Computed values

* anatase TiO2 with 1 Bi for Ti and 1 Ta for Ti in 8 formula units, lowest arrangement found, stress-free: HSE06 on r2SCAN+rVV10 geometries (remark: the same calculation in r2SCAN+rVV10 missed its lab check; these methods wrongly put other TiO2 phases below rutile) total energy with respect to the rutile phase -120.3 meV per formula unit
* TiO₂ (brookite, 8 f.u.) with Zn-for-Ti substitution (×1) and O vacancy (×1), lowest in energy of the arrangements tried, cell shape and volume relaxed: r2SCAN+rVV10 (remark: this method missed its lab check; these methods wrongly put other TiO2 phases below rutile; the brookite cell's phonons weren't tested) total energy with respect to the rutile phase -10.2 meV per formula unit
* α-PbO₂-structured TiO₂ with 1 B_Ti and 1 Ta_Ti substitutions in 8 formula units, lowest in energy of the arrangements tried, cell shape and volume relaxed: PBEsol (remark: the same calculation in r2SCAN+rVV10 missed its lab check; these methods wrongly put other TiO2 phases below rutile; the α-PbO2-type cell's phonons weren't tested) total energy with respect to the rutile phase 5.5 meV per formula unit
* anatase TiO2 with 1 Al for Ti and 1 interstitial Li in 16 formula units, lowest arrangement found, stress-free: PBEsol (remark: the same calculation in r2SCAN+rVV10 missed its lab check; the rutile cell can't hold a distortion that may lower it; these methods wrongly put other TiO2 phases below rutile) total energy with respect to the rutile phase -65.1 meV per formula unit
* TiO₂ (brookite, 16 f.u.) with Gd-for-Ti substitution (×2) and O vacancy (×1), lowest in energy of the arrangements tried, cell shape and volume relaxed: HSE06 on r2SCAN+rVV10 geometries (remark: the same calculation in r2SCAN+rVV10 missed its lab check; the rutile cell is partly reconstructed; the rutile cell can't hold a distortion that may lower it; the brookite cell is partly reconstructed; these methods wrongly put other TiO2 phases below rutile; the brookite cell's phonons weren't tested) total energy with respect to the rutile phase -71.7 meV per formula unit
* brookite TiO2 with 1 Al for Ti and 1 F for O in 16 formula units, lowest in energy of the arrangements tried, cell shape and volume relaxed: LDA (remark: the same calculation in r2SCAN+rVV10 missed its lab check; these methods wrongly put other TiO2 phases below rutile; the brookite cell's phonons weren't tested) total energy with respect to the rutile phase -24.9 meV per formula unit
* α-PbO2-type TiO2 with 2 In for Ti and 2 F for O in 8 formula units, lowest arrangement found, stress-free: r2SCAN+rVV10 (remark: this method missed its lab check; these methods wrongly put other TiO2 phases below rutile; the α-PbO2-type cell's phonons weren't tested) total energy with respect to the rutile phase -38.0 meV per formula unit
* Ga-doped anatase TiO₂ with 2 Ga substituting for Ti and 1 oxygen vacancy per 12 formula units, lowest in energy of the arrangements tried, cell shape and volume relaxed: HSE06 on r2SCAN+rVV10 geometries (remark: the same calculation in r2SCAN+rVV10 missed its lab check; these methods wrongly put other TiO2 phases below rutile) total energy with respect to the rutile phase -103.4 meV per formula unit
* α-PbO₂-type TiO₂ with 1 Ba substituted for Ti and 1 O vacancy per 8 formula units, lowest in energy of the arrangements tried, cell shape and volume relaxed: HSE06 on r2SCAN+rVV10 geometries (remark: the same calculation in r2SCAN+rVV10 missed its lab check; the rutile cell is partly reconstructed; the α-PbO2-type cell is probably only metastable; the α-PbO2-type cell is partly reconstructed; these methods wrongly put other TiO2 phases below rutile; the α-PbO2-type cell's phonons weren't tested) total energy with respect to the rutile phase 28.7 meV per formula unit
* anatase TiO2 with 1 Ca for Ti and 1 O vacancy in 12 formula units, lowest arrangement found, stress-free: PBEsol (remark: the same calculation in r2SCAN+rVV10 missed its lab check; the rutile cell is partly reconstructed; the rutile cell can't hold a distortion that may lower it; these methods wrongly put other TiO2 phases below rutile) total energy with respect to the rutile phase -107.6 meV per formula unit
* Y/F co-substituted anatase TiO₂ with 1 Y on the Ti sublattice and 1 F on the O sublattice per 16 f.u., lowest in energy of the arrangements tried, cell shape and volume relaxed: HSE06 on r2SCAN+rVV10 geometries (remark: the same calculation in r2SCAN+rVV10 missed its lab check; the rutile cell can't hold a distortion that may lower it; these methods wrongly put other TiO2 phases below rutile) total energy with respect to the rutile phase -96.6 meV per formula unit
* anatase-type TiO₂ with Ti-site co-doping by 1 Er and 1 Ta per 8 formula units, lowest in energy of the arrangements tried, cell shape and volume relaxed: PBEsol (remark: the same calculation in r2SCAN+rVV10 missed its lab check; these methods wrongly put other TiO2 phases below rutile) total energy with respect to the rutile phase -61.5 meV per formula unit